Computed values

DFT-PBEsol gives Ti3InAl2 in P4/mmm a lowest optical phonon frequency at Γ (imaginary shown as negative) of 97.23 cm⁻¹.

MACE-MPA-0 (machine-learned potential) gives O8Ti2VW in Cmmm (remark: not the ground state) a lowest optical phonon frequency at Γ (imaginary shown as negative) of -50.82 cm⁻¹.

DFT-PBEsol gives PbSSeSn in R-3m a lowest optical phonon frequency at Γ (imaginary shown as negative) of 39.81 cm⁻¹.

MACE-MPA-0 (machine-learned potential) predicts that As2Ga2InSb in Imm2 has a lowest optical phonon frequency at Γ (imaginary shown as negative) of 51.64 cm⁻¹.

PET-OMat-S (machine-learned potential) predicts that Ag2Ca2Ge2La in R-3m has a lowest optical phonon frequency at Γ (imaginary shown as negative) of 54.95 cm⁻¹.

Stillinger-Weber (force field) gives Cd3HgS3Se in Cm a lowest optical phonon frequency at Γ (imaginary shown as negative) of 74.41 cm⁻¹.

DFT-PBEsol gives Co5GeSi4 in P4/m a lowest optical phonon frequency at Γ (imaginary shown as negative) of 89.56 cm⁻¹.

SevenNet-l3i5 (machine-learned potential) predicts that MoP4TaW2 in P-6m2 has a lowest optical phonon frequency at Γ (imaginary shown as negative) of 78.83 cm⁻¹.

DFT-PBEsol gives MgO3Pt in R3c a lowest optical phonon frequency at Γ (imaginary shown as negative) of 193.9 cm⁻¹.

PET-OMat-S (machine-learned potential) predicts that Al4Co2Rh in R-3m has a lowest optical phonon frequency at Γ (imaginary shown as negative) of 154.3 cm⁻¹.

SOGGA predicts that Pb2SrTe3 in P-3m1 has a lowest optical phonon frequency at Γ (imaginary shown as negative) of 47.60 cm⁻¹.

PET-OMAD-S+D3(BJ) (machine-learned potential) predicts that HfSnS4 in C2/c has a lowest optical phonon frequency at Γ (imaginary shown as negative) of 55.21 cm⁻¹.

PET-OMAD-S (machine-learned potential) gives TiCuSb in I4/mmm a lowest optical phonon frequency at Γ (imaginary shown as negative) of 77.44 cm⁻¹.

PET-OMat-S (machine-learned potential) gives Ni3AgSn3 in Cm a lowest optical phonon frequency at Γ (imaginary shown as negative) of 69.52 cm⁻¹.

PET-MAD-S 1.6 (machine-learned potential) gives Cu3Pd2Y2 in C2/m a lowest optical phonon frequency at Γ (imaginary shown as negative) of 68.34 cm⁻¹.

DFT-PBEsol predicts that BeBr4Cu2 in I-42m has a lowest optical phonon frequency at Γ (imaginary shown as negative) of 52.10 cm⁻¹.